{"compound": "monoclinic AsCaS3", "space_group": "P2_1/c", "method": "r2SCAN+rVV10", "formation energy [eV per atom]": -1.03}
{"compound": "hexagonal AlTmZn", "space_group": "P6_3/mmc", "method": "r2SCAN", "formation energy [eV per atom]": -0.50}
{"compound": "hexagonal Co12Na2P7", "space_group": "P-6", "method": "r2SCAN", "formation energy [eV per atom]": -0.48}
{"compound": "TiTa3", "space_group": "Cmmm", "method": "r2SCAN", "formation energy [eV per atom]": 0.04}
{"compound": "Ti4CO", "space_group": "Imma", "method": "r2SCAN", "formation energy [eV per atom]": -1.31}
{"compound": "rhombohedral BiIn15O48Sc16", "space_group": "R3", "method": "r2SCANh", "formation energy [eV per atom]": -2.81}
{"compound": "Ba2Cd3Bi4", "space_group": "Cmce", "method": "r2SCAN+rVV10", "formation energy [eV per atom]": -0.60}
{"compound": "moganite-type AlO4P", "experimental value": "AlO4P (phase not stated): formation enthalpy -1733.8 kJ/mol (single crystal, 298 K)", "method": "r2SCAN", "formation energy [eV per atom]": -2.86}
{"compound": "tetragonal Co2Ga3Mn", "space_group": "P4/mmm", "system": "no spin", "method": "r2SCAN", "formation energy [eV per atom]": 0.01}
{"compound": "spinel CdCr2O4", "space_group": "Fd-3m", "method": "r2SCAN", "formation energy [eV per atom]": -2.15}
{"compound": "hexagonal GeMnZr", "space_group": "P-62m", "method": "PBEsol", "formation energy [eV per atom]": -0.59}
{"compound": "orthorhombic AgAlO4Zn2", "space_group": "Pmn2_1", "method": "r2SCAN+rVV10", "formation energy [eV per atom]": -1.86}